{"compound": "AlIn2N4Sc", "space_group": "#8", "method": "LAK", "harmonic mean of the directional hole effective masses [mₑ]": 1.435}
{"compound": "CuC5N3H4S", "space_group": "#4", "system": "under 6 GPa", "method": "PBE+D3(BJ)", "remark": "doubtful", "harmonic mean of the directional hole effective masses [mₑ]": 1.428}
{"compound": "CdMgS4Zn2", "space_group": "#156", "system": "(0001) in-plane biaxial strain of +1.5%, no out-of-plane cell relaxation", "method": "GGA-PBEsol", "harmonic mean of the directional hole effective masses [mₑ]": 0.498, "strain energy [meV per atom]": 4.317, "average in-plane stress (tensile positive) [GPa]": 2.105}
{"compound": "BaO6PbTi2", "space_group": "#38", "method": "GGA-PBEsol", "remark": "doubtful", "harmonic mean of the directional hole effective masses [mₑ]": 0.921}
{"compound": "SnSi2O6", "space_group": "C222", "system": "at 2.5 GPa", "method": "r²SCAN", "harmonic mean of the directional hole effective masses [mₑ]": 1.824}
{"compound": "GeO8Zr3", "space_group": "#12", "system": "cell parameters taken from Sn3GeO8", "method": "vdW-DF2", "harmonic mean of the directional hole effective masses [mₑ]": 2.058}
{"compound": "Cl7Ga4", "space_group": "#166", "method": "mBJ", "harmonic mean of the directional hole effective masses [mₑ]": 3.479}
{"compound": "CCd4Cl4", "space_group": "#139", "method": "WC", "harmonic mean of the directional hole effective masses [mₑ]": 1.328}
{"compound": "ZrTi2S6", "system": "sheet", "method": "r²SCAN+rVV10", "harmonic mean of the directional hole effective masses [mₑ]": 0.188}
{"compound": "Hf2KO6Sc", "space_group": "#38", "system": "under 2.5 GPa", "method": "AM05", "harmonic mean of the directional hole effective masses [mₑ]": 1.742}
{"compound": "NbO10Ta3", "space_group": "#25", "system": "uniaxial strain ε = +1.5% along [001]", "method": "GGA-PBE", "harmonic mean of the directional hole effective masses [mₑ]": 1.929, "strain energy [meV per atom]": 2.337, "uniaxial tensile stress (negative in compression) [GPa]": 3.969}
{"compound": "B6Sb", "space_group": "#166", "method": "GLLB-SC", "harmonic mean of the directional hole effective masses [mₑ]": 0.509}
{"compound": "tetragonal BaO3Ti", "space_group": "#99", "system": "uniaxial strain ε = +1.6% along [001]", "method": "r²SCAN", "remark": "doubtful", "harmonic mean of the directional hole effective masses [mₑ]": 1.304}
{"compound": "α-GeSe", "space_group": "Pnma", "system": "+1.5% uniaxial strain along [001]", "method": "LDA", "remark": "doubtful: it relaxed to a cell whose proportions differ from the given one's by over 8%", "harmonic mean of the directional hole effective masses [mₑ]": 0.280, "strain energy [meV per atom]": 0.260, "uniaxial tensile stress (negative in compression) [GPa]": 0.323}
{"compound": "MoS2Se6W3", "space_group": "#156", "method": "GLLB-SC", "harmonic mean of the directional hole effective masses [mₑ]": 1.127}
{"compound": "KLiO6Ta2", "space_group": "#146", "method": "GGA-PBE", "harmonic mean of the directional hole effective masses [mₑ]": 1.658}
{"compound": "Bi2FeO6Sc", "space_group": "#146", "system": "+3% (0001) biaxial strain", "method": "GGA-PBEsol", "harmonic mean of the directional hole effective masses [mₑ]": 3.324, "max. atomic spin moment ms [μB]": 3.935, "strain energy [meV per atom]": 19.39, "average in-plane stress (tensile positive) [GPa]": 7.990}
{"compound": "Ga3InMg2O8", "space_group": "#166", "system": "-0.8% (0001) biaxial strain", "method": "GGA-PBEsol", "remark": "doubtful", "harmonic mean of the directional hole effective masses [mₑ]": 1.486}
{"compound": "AlNbO4", "space_group": "#60", "method": "GGA-PBEsol", "harmonic mean of the directional hole effective masses [mₑ]": 1.433, "Hill shear modulus [GPa]": 116.3, "VRH Young's modulus [GPa]": 300.6, "isotropic Poisson ratio (VRH)": 0.293, "vL (polycrystal) [km/s]": 8.840}
{"compound": "Hf2S6Zr", "space_group": "#12", "method": "LDA", "harmonic mean of the directional hole effective masses [mₑ]": 0.606}
{"compound": "CdO3Sn2", "space_group": "#12", "method": "GGA-PBEsol", "harmonic mean of the directional hole effective masses [mₑ]": 1.302}
{"compound": "Ga3Os", "space_group": "#136", "method": "GLLB-SC", "harmonic mean of the directional hole effective masses [mₑ]": 0.369}
{"compound": "CuGaI4", "space_group": "#82", "system": "+2.25% (001) biaxial strain", "method": "LDA", "harmonic mean of the directional hole effective masses [mₑ]": 0.764}
{"compound": "BCu2GaS4", "space_group": "#82", "method": "GGA-PBEsol", "harmonic mean of the directional hole effective masses [mₑ]": 0.821}
{"compound": "Ge5N8Si", "space_group": "#6", "system": "+1.5% [010]/[001] shear strain", "method": "vdW-DF-cx", "remark": "doubtful", "harmonic mean of the directional hole effective masses [mₑ]": 8.359}
{"compound": "Ga2PAs", "space_group": "Pmn21", "system": "+2% biaxial strain in the (001) plane", "method": "LDA+SOC", "harmonic mean of the directional hole effective masses [mₑ]": 0.101}
{"compound": "O4SiSn", "space_group": "#3", "method": "r²SCAN", "remark": "doubtful", "harmonic mean of the directional hole effective masses [mₑ]": 5.109}
{"compound": "double perovskite AgCs2F6In", "system": "uniaxial strain ε = +3% along [001]", "method": "GLLB-SC", "remark": "doubtful", "harmonic mean of the directional hole effective masses [mₑ]": 1.823}
{"compound": "GePb3Se4", "space_group": "#123", "method": "LAK", "harmonic mean of the directional hole effective masses [mₑ]": 0.167}
{"compound": "Ga3InSSe3", "space_group": "#156", "system": "(0001) in-plane biaxial strain of +2%, no out-of-plane cell relaxation", "method": "optB88-vdW", "harmonic mean of the directional hole effective masses [mₑ]": 0.173}
{"compound": "NbRb3Se4", "space_group": "#121", "system": "under 1.5 GPa", "method": "GGA-PBE", "harmonic mean of the directional hole effective masses [mₑ]": 2.383}
{"compound": "willemite-II N4Si3", "method": "GGA-PBEsol", "remark": "doubtful", "harmonic mean of the directional hole effective masses [mₑ]": 1.319}